With HSE06, we obtain for a (001)-oriented surface of Hf2Zn3 (Cmcm) (film 4.2 angstroms in thickness) a calculated band gap of 0.00 eV. Calculations on D03 WTa3 (Fm-3m) with MS2 yield a n at 193 nm of 1.398. With HSE06, we obtain for C2Cr3 (R-3c) a calculated band gap of 0.00 eV. Experimentally, C2Cr3 (Pnma) has a band gap of 0 eV (metallic, no gap). With HSE06, we obtain for a (110)-oriented surface of half-Heusler GeIrTa (film 12.6 angstroms in thickness) a calculated lowest direct band-gap energy E_dir of 0.287 eV. Calculations on a (110)-oriented surface of Mg3Y2 (P4/mmm) (film 7.9 angstroms in thickness) with HSEsol yield a DOS within ~0.2 eV of EF of 0.802 states/eV per atom. With r2SCAN, we obtain for the neutral aluminum vacancy in Al3Pd5 (P63/mcm) (32-atom host supercell) a DOS within ~0.4 eV of EF of 0.365 states/eV per atom. With r2SCAN, we obtain for a neutral Ba vacancy in Ba2ZnReO6 (Fm-3m) (40-atom cell) an average outward relaxation of the first-neighbor shell around the defect of 0.052 Å and a max. displacement of host atoms of 0.079 Å. Calculations on the neutral lead vacancy (next to 6 Se) in MgPb5S2Se4 (P-1) (36-atom host supercell) with HSE06 yield a calculated maximum gap around the Fermi energy of 1.005 eV and a calculated ε(lowest unoccupied) − ε(highest occupied) of 0.000 eV.